DFT results

| Crystal | Symmetry | System | Method | net magnetization [Bohr magnetons per atom] | measured |
|---|---|---|---|---|---|
| monoclinic NaVF4(001) slab | P21/c, No. 14 | film thickness 7.3 Å | DFT-PBEsol | 0.33 | - |
| rhombohedral CrI3 | R-3, No. 148 | - | r2SCAN+rVV10 | 0.75 | saturation moment per atom = 0.775 μB (BiI3 type) |
| tetragonal Co2PdNi2(110) slab | I4/mmm, No. 139 | film thickness 7.2 Å | HISS | 1.22 | - |
| 1T-CrTe2 | - | free-standing 2D crystal, layer count 2 | r2SCAN+rVV10 | 0.86 | - |
| CoNi5 | P4/mmm | (110) surface, 3.5 Å film | DFT-r2SCAN | 0.94 | - |
| tetragonal CeCuOTe | P4/nmm, No. 129 | - | PBEsol+SOC | 0.24 | - |
| tetragonal Ti5RhCo4 | P4/mmm, No. 123 | - | DFT-HSE06 | 0.45 | - |
| TiNi3Al4 | I4/mmm | (100) surface, 5.8 Å film | DFT-r2SCAN | 0.26 | - |
| tetragonal Mn2FeB2 | P4/mbm, No. 127 | - | BEEF-vdW | 0.97 | - |
| tetragonal MnFe2CoNi2(110) slab | P4mm, No. 99 | film thickness 5.2 Å | DFT-PBEsol | 2.03 | - |
| Fe3PtNi2 | - | (110)-oriented slab, thickness ≈ 7 Å, indices referred to the ordered cell, Ru substituted for the outermost Fe | DFT-r2SCAN | 1.55 | - |
| trigonal RuRhCoAl(11-20) slab | P3m1, No. 156 | film thickness 8.2 Å | DFT-PBEsol | 0.57 | - |
| trigonal RbLiRhF6(11-20) slab | P312, No. 149 | film thickness 10.5 Å | DFT-r2SCAN | 0.11 | - |
| FePt4Ni3 | I4/mmm | (100) surface, 9.5 Å film | DFT-PBEsol | 0.83 | - |
| orthorhombic FeCo | Pmma, No. 51 | - | EV93 | 1.98 | FeCo (ordered CsCl type, Pm-3m): saturation moment per atom = 2.5 μB (298 K, atomically ordered, approximate value) |
| orthorhombic Pt4NiAl4Co | Amm2, No. 38 | - | r2SCAN+rVV10 | 0.17 | - |